Computed values

AlH(CH3)2* → Al(CH3)2* + H*, Al/Ni-terminated NiAl(110), 1.2 iPr-dad nm⁻² precoverage, 1.64 nm² cell, iPr-dad: 1,4-diisopropyl-1,4-diazabutadiene
functional: r2SCAN+rVV10//rev-vdW-DF2
remark: the same calculation in rev-vdW-DF2 missed its lab check on clean surfaces' barriers; the clean surface's cell may differ in width
change in transition-state energy from the clean surface, with both energies relative to the gas: -0.09 eV

reaction (CH3)2NNH2* → CH3N(CH2)NH2* + H* on Ru(0001) precovered with 0.6 p-cymene per nm², 1.59 nm² cell, cymene: p-cymene
functional: optB88-vdW//rev-vdW-DF2
remark: the same calculation in rev-vdW-DF2 missed its lab check on clean surfaces' barriers; the clean surface's cell may differ in width
change in transition-state energy from the clean surface, with both energies relative to the gas: 0.29 eV

decomposition of surface-bound SiH2Cl2 to surface-bound SiHCl2 and H on Si-terminated MnP-type RhSi(011) (b < a < c) bearing a F precoverage of 10.1 per nm², 1.58 nm² cell
functional: RPBE//rev-vdW-DF2
remark: the layer has a lower arrangement that the search missed; the surface itself rearranges; counts from the reactant's rearranged layer; may include a further rebuilding of the surface; it binds differently on the clean surface
change in transition-state energy from the clean surface, with both energies relative to the gas: 0.61 eV

reaction Rh(C2H4)2(acac)* → Rh(C2H4)2* + acac* on Rh(111) precovered with 1.3 acac per nm², 1.57 nm² cell, acac: acetylacetonate
functional: RPBE//rev-vdW-DF2
change in transition-state energy from the clean surface, with both energies relative to the gas: 0.75 eV

reaction Ir(cod)(Cp)* + O* → Ir(cyclo[CCHCHCHCH])(cod)* + OH* on Ir(111) precovered with 7.4 O per nm², 1.61 nm² cell, cod: 1,5-cyclooctadiene
functional: rev-vdW-DF2
remark: this method missed its lab check on clean surfaces' barriers; a lower path, on which other bonds change too, may exist; the clean surface's cell may differ in width; the clean surface's value is doubtful
change in transition-state energy from the clean surface, with both energies relative to the gas: 0.43 eV

reaction Ti(N(CH3)2)3(Cp)* → Ti(N(CH3)2)2(Cp)* + N(CH3)2* on Si-terminated C54-TiSi2(111) precovered with 3.3 N(CH3)2 per nm², 1.82 nm² cell
functional: r2SCAN+rVV10//rev-vdW-DF2
remark: the same calculation in rev-vdW-DF2 missed its lab check on clean surfaces' barriers; it binds differently on the clean surface
change in transition-state energy from the clean surface, with both energies relative to the gas: 1.68 eV

fragmentation of surface-bound Ta(CH3)3Cl2 into Ta(CH3)2Cl2 and CH3 adsorbates on Al-terminated Al3Ta(110) after preadsorption of 17.9 × 10¹⁴ Ta atoms/cm², 1.4 nm² cell
functional: RPBE//rev-vdW-DF2
remark: it binds differently on the clean surface; DFT didn't follow the whole path; the clean surface's value is doubtful; further bonds break past the saddle
change in transition-state energy from the clean surface, with both energies relative to the gas: -4.23 eV

SiHCl3* → SiHCl2* + Cl*, Co/Si-terminated CoSi(100), 0.6 iPr-dad nm⁻² precoverage, 1.56 nm² cell, iPr-dad: 1,4-diisopropyl-1,4-diazabutadiene
functional: RPBE//rev-vdW-DF2
remark: the clean surface's value is doubtful; the clean surface's cell may differ in width
change in transition-state energy from the clean surface, with both energies relative to the gas: -0.10 eV

reaction Co(tmeda)Cl2* → CoCl2* + tmeda* on Si-terminated CoSi2(111) precovered with 8.1 H per nm², 1.49 nm² cell, tmeda: tetramethylethylenediamine
functional: r2SCAN+rVV10//rev-vdW-DF2
remark: the same calculation in rev-vdW-DF2 missed its lab check on clean surfaces' barriers; the layer has a lower arrangement that the search missed; the clean surface was searched harder than the layer; the clean surface's value is doubtful
change in transition-state energy from the clean surface, with both energies relative to the gas: 0.09 eV

the reaction Cu(hfac)(vtms)* → Cu(CF3C(O)CC(CF3)O)(vtms)* + H* on Al-terminated θ-CuAl2(001) precovered with 21.9 Cu per nm², 1.83 nm² cell, hfac: hexafluoroacetylacetonate, vtms: vinyltrimethylsilane, SiC5H12
functional: rev-vdW-DF2
remark: this method missed its lab check on clean surfaces' barriers; the surface itself rearranges; counts from the reactant's rearranged layer; the top may be too high, as its layer is in a higher form than the reactant's; the layer is metastable; the clean surface was searched harder than the layer; it binds differently on the clean surface
change in transition-state energy from the clean surface, with both energies relative to the gas: 1.28 eV

dissociation of adsorbed HCOOH into adsorbed CHOH and O on C6H6-precovered Mo(321) (1.2 C6H6 per nm²), 1.67 nm² cell
functional: rev-vdW-DF2
remark: this method missed its lab check on clean surfaces' barriers; the clean surface's cell may differ in width
change in transition-state energy from the clean surface, with both energies relative to the gas: 0.02 eV

reaction SiH3N(CH3)2* → N(CH3)2* + SiH3* on Si-terminated tetragonal MoSi2(112) precovered with 4.0 N(CH3)2 per nm², 1.24 nm² cell
functional: optB88-vdW//rev-vdW-DF2
remark: the same calculation in rev-vdW-DF2 missed its lab check on clean surfaces' barriers; the surface itself rearranges; DFT didn't follow the whole path; it binds differently on the clean surface
change in transition-state energy from the clean surface, with both energies relative to the gas: 2.17 eV

H2O* dissociation into OH* and H* on the Si-terminated (112) surface of tetragonal WSi2 with 14.5 preadsorbed O atoms per nm², 1.24 nm² cell
functional: optB88-vdW//rev-vdW-DF2
remark: the same calculation in rev-vdW-DF2 missed its lab check on clean surfaces' barriers; the layer has a lower arrangement that the search missed; the surface itself rearranges; the layer rearranges into a higher form than its reference, and a lower one may exist; may include a further rebuilding of the surface; only an estimate, as no saddle converged
change in transition-state energy from the clean surface, with both energies relative to the gas: 0.31 eV

SiH3N(CH3)2* dissociation to SiH2N(CH3)2* + H* over Si-precovered, Si-terminated TaSi2(10-12) (11.8 adatoms/nm²), 1.53 nm² cell
functional: RPBE//rev-vdW-DF2
remark: the saddle has no imaginary mode on a rigid slab; it binds differently on the clean surface
change in transition-state energy from the clean surface, with both energies relative to the gas: 1.09 eV